crystal	symmetry	case	theory	remark	result	experiment
monoclinic SrBaGeO4	#11	-	HSE	-	theoretical largest E_g near the Fermi energy 5.455 eV; theoretical energy gap between occupied and unoccupied states 5.455 eV	-
orthorhombic Pb2MgSSe2	#44	(010) facet, 11.8-Å-thick slab	LDA	-	ionization potential 4.5 eV	-
orthorhombic AlGa2N2P	#44	(100) facet, 6.8-Å-thick slab	PET-MAD-S 1.6 (machine-learned potential)	-	surface energy γ 1.1 J m⁻²	-
monoclinic GdH2O2Cl	#11	Gd-site La, substituted fraction x = 1/4	r²SCAN	-	theoretical largest E_g near the Fermi energy 4.523 eV; theoretical energy gap between occupied and unoccupied states 4.523 eV	-
tetragonal Au2NiSc3	#123	Ni-site Cu, substituted fraction x = 1/4	r²SCAN	-	unit-cell parameter a 3.288 angstrom; cell length c 10.11 angstrom; average bond length at the dopant site (8 nearest neighbors) 2.805 angstrom; relative change in volume per atom 0.611 %	-
monoclinic zirconium trisulphide	#11	S-site C (site 1 of 3), substituted fraction x = 1/24	HSE	-	theoretical largest E_g near the Fermi energy 1.663 eV; theoretical energy gap between occupied and unoccupied states 1.663 eV	undoped ZrS3 (ZrSe3 type, P21/m): optical gap 2.2 eV (optical absorption)
ZrHf3TaCo	Imm2	-	r²SCAN	-	density of states N(E) averaged over approximately E_F ± 0.4 eV 0.875 states/eV per atom; spin polarization near the Fermi level -2.03 %; largest local magnetic moment (spin contribution) 1.382 Bohr magnetons	-
orthorhombic Cd2GeAs4	#62	Ge-site Cu, substituted fraction x = 1/4	optB88-vdW	doubtful: it includes the strain energy of another functional's geometry	ΔE_sub 1.6 eV	-